Computed values

With HSE, we obtain for Sr₃LaMo₃O₁₂ (P1̄, No. 2) a volume of 12.9 Å³ per atom.
Calculations on CrNi₂Ga₂ (Cmmm, No. 65) with r²SCAN yield a volume of 12.3 Å³ per atom.
With r2SCAN+rVV10, we obtain for Ir₂OS₃ (R3m, No. 160) a volume of 15.8 Å³ per atom.
With r2SCAN+rVV10, we obtain for RhZrSbSe₅ (P6₃mc, No. 186) a volume of 23.4 Å³ per atom.
With r2SCAN+rVV10, we obtain for AgBi2SbO6 (P-1) a volume of 14.7 Å³ per atom.
With r²SCAN, we obtain for UNb₃ (P2₁/m, No. 11) (no spin) a volume of 18.4 Å³ per atom.
With r2SCAN+rVV10, we obtain for Ta₃₇Si₁₃ (Cmm2, No. 35) (no spin) a volume of 16.5 Å³ per atom.
With r²SCAN, we obtain for Fe₁₁CoB₂₄ (Cmc2₁, No. 36) a volume of 7.1 Å³ per atom.
Calculations on Nd₂CoMnO₆ (C2/m, No. 12) with r2SCAN+U yield a volume of 11.5 Å³ per atom.
Calculations on As₂TeSeS (Cc, No. 9) with r2SCAN+rVV10 yield a volume of 29.4 Å³ per atom.
Calculations on BeMn₈SiB₁₀O₂₄Te₂ (P4̄, No. 81) with r2SCAN+U yield a volume of 11.2 Å³ per atom.
Calculations on Sc₆MnNi (Amm2, No. 38) with r²SCAN yield a volume of 21.0 Å³ per atom.
With r²SCAN, we obtain for GaHf₂O₄ (P2₁/c, No. 14) a volume of 12.7 Å³ per atom.
Calculations on Zr₆Ta₂NbC₂N₇ (R3̄m, No. 166) with r²SCAN yield a volume of 11.7 Å³ per atom.
With r²SCAN, we obtain for Fe₂AsN (P4/mmm, No. 123) a volume of 13.0 Å³ per atom.
With r2SCAN+rVV10, we obtain for ZnSnS (C2/m, No. 12) a volume of 22.6 Å³ per atom.
Calculations on MnScThO₅ (P1̄, No. 2) with r2SCAN+U yield a volume of 12.3 Å³ per atom.
Calculations on NaZrON (Pmmn) with r2SCAN+rVV10 yield a volume of 12.3 Å³ per atom.
With r²SCAN, we obtain for TaAs₂ (P2₁/c, No. 14) a volume of 20.1 Å³ per atom.
Calculations on PdGa2Te4 (C2/m) (no spin) with r2SCAN+rVV10 yield a volume of 28.7 Å³ per atom.
Calculations on Fe6Rh2Pt (P-3m1) with r²SCAN yield a volume of 13.0 Å³ per atom.
Calculations on ScAlNb₂Te₆ (P3̄m1, No. 164) with r2SCAN+rVV10 yield a volume of 25.8 Å³ per atom.
With r²SCAN, we obtain for CsBiMoSe₅ (P3, No. 143) a volume of 42.5 Å³ per atom.
With r²SCAN, we obtain for MgMo₂N₄ (Pmma, No. 51) a volume of 11.0 Å³ per atom.